DFT results

SCAN run on AuGaSe2 (P3m1, no. 156) finished: density of states N(E) averaged over approximately EF ± 0.2 eV = 0.268 states/eV per atom
DFT-PBEsol run on γ-titanium aluminide (P4/mmm, no. 123), under 3 GPa pressure finished: density of states N(E) averaged over approximately EF ± 0.2 eV = 0.893 states/eV per atom, average band velocity magnitude at EF = 3.725 10⁵ m/s
BLYP run on FeB-type titanium monosilicide (remark: doubtful: the average over energy may be far from the value at the Fermi level itself, and can even change the other way) finished: density of states N(E) averaged over approximately EF ± 0.2 eV = 0.349 states/eV per atom
DFT-PBEsol run on cubic perovskite BaMoO3 (Pm-3m, no. 221), (110)-plane biaxial strain: +2% (remark: doubtful: the k-mesh, or the interpolation on it, may be too coarse) finished: density of states N(E) averaged over approximately EF ± 0.2 eV = 0.391 states/eV per atom
WC run on delta-titanium dihydride, under 4.5 GPa pressure finished: density of states N(E) averaged over approximately EF ± 0.2 eV = 0.565 states/eV per atom, average band velocity magnitude at EF = 1.943 10⁵ m/s, Drude plasma energy ħω_p averaged over directions = 2.937 eV, ⟨ρλ⟩ (orientational average) = 10.70 10⁻¹⁶ Ω m²
DFT-PBEsol run on Pt2Ga3 (P-3m1), on the lattice of Pt2Al3 finished: density of states N(E) averaged over approximately EF ± 0.2 eV = 0.228 states/eV per atom, Drude plasma energy ħω_p averaged over directions = 5.255 eV, Drude plasma frequency for light polarized in the basal plane = 5.752 eV, c-axis Drude plasma frequency = 4.084 eV, ⟨ρλ⟩ (orientational average) = 16.42 10⁻¹⁶ Ω m², resistivity–mean free path product in the basal plane = 14.21 10⁻¹⁶ Ω m²
DFT-r2SCAN run on Ag2NiAl (P3m1, no. 156), under 2.5 GPa pressure finished: density of states N(E) averaged over approximately EF ± 0.2 eV = 0.469 states/eV per atom
AM05 run on ZrN (zirconium mononitride) (P63/mmc, no. 194), uniaxially strained by +1.5% along [11-20], zero transverse strain finished: density of states N(E) averaged over approximately EF ± 0.2 eV = 0.256 states/eV per atom
DFT-PBE run on Sn4PbGe3 (Pm) finished: density of states N(E) averaged over approximately EF ± 0.2 eV = 0.101 states/eV per atom
DFT (LDA) run on HfNbN2 (P-6m2, no. 187) finished: density of states N(E) averaged over approximately EF ± 0.2 eV = 0.344 states/eV per atom, average band velocity magnitude at EF = 4.586 10⁵ m/s
DFT-PBE run on PdPb2 (I4/mcm, no. 140), under uniaxial strain of +1.5% in the [001] direction finished: density of states N(E) averaged over approximately EF ± 0.2 eV = 0.524 states/eV per atom, strain energy = 1.134 meV per atom, uniaxial tensile stress (negative in compression) = 0.921 GPa
DFT-PBE run on GeSi4C4Sn (P3m1, no. 156) finished: density of states N(E) averaged over approximately EF ± 0.2 eV = 0.138 states/eV per atom
WC run on CoNi3Si4 (Pm, no. 6), under 8 GPa pressure finished: density of states N(E) averaged over approximately EF ± 0.2 eV = 0.285 states/eV per atom
DFT-PBEsol run on Hf3N2 (R3m), +1.6% biaxial strain in the (10-10) plane, other dimensions held finished: density of states N(E) averaged over approximately EF ± 0.2 eV = 0.582 states/eV per atom, strain energy = 11.34 meV per atom, half-trace of the in-plane stress tensor (compression negative) = 7.979 GPa
DFT-PBE run on TaNbCN (P3m1, no. 156) finished: density of states N(E) averaged over approximately EF ± 0.2 eV = 0.622 states/eV per atom, average band velocity magnitude at EF = 3.235 10⁵ m/s
DFT (LDA) run on CrVCN (P4/mmm, no. 123) finished: density of states N(E) averaged over approximately EF ± 0.2 eV = 0.891 states/eV per atom, average band velocity magnitude at EF = 2.879 10⁵ m/s, max. atomic spin moment ms = 0.000 μ_B
DFT (LDA) run on Ge2SbGaTe5 (P3m1, no. 156) finished: density of states N(E) averaged over approximately EF ± 0.2 eV = 0.298 states/eV per atom
LDA+SOC run on TaWS4 (P-6m2) finished: density of states N(E) averaged over approximately EF ± 0.2 eV = 0.373 states/eV per atom
DFT-PBE run on GeC (germanium carbide) (Fm-3m, no. 225), cell parameters taken from SiC finished: density of states N(E) averaged over approximately EF ± 0.2 eV = 0.256 states/eV per atom, average band velocity magnitude at EF = 6.620 10⁵ m/s, G_VRH = 247.8 GPa, E_VRH = 623.1 GPa, elastic stiffness constant C11 = 752.4 GPa, elastic stiffness constant C12 = 264.7 GPa
DFT-PBE run on Zr2WHfSi4 (Pm, no. 6) finished: density of states N(E) averaged over approximately EF ± 0.2 eV = 0.490 states/eV per atom
DFT-r2SCAN run on NaBiH6 (R-3, no. 148), (0001)-plane biaxial strain: -0.75% (remark: doubtful) finished: density of states N(E) averaged over approximately EF ± 0.2 eV = 0.031 states/eV per atom
DFT-r2SCAN run on ordered Hg3P0.5As0.5 (P-6m2, no. 187) finished: density of states N(E) averaged over approximately EF ± 0.2 eV = 0.394 states/eV per atom
DFT-PBEsol run on HfWN2 (P-6m2), +3% uniaxial strain along [1-100], other dimensions held finished: density of states N(E) averaged over approximately EF ± 0.2 eV = 0.351 states/eV per atom, strain energy = 11.76 meV per atom, uniaxial tensile stress (negative in compression) = 11.64 GPa
DFT-PBEsol run on Ti3IrSi4 (Pm), -1.6% biaxial strain in the (001) plane finished: density of states N(E) averaged over approximately EF ± 0.2 eV = 0.583 states/eV per atom, strain energy = 5.823 meV per atom, half-trace of the in-plane stress tensor (compression negative) = -3.970 GPa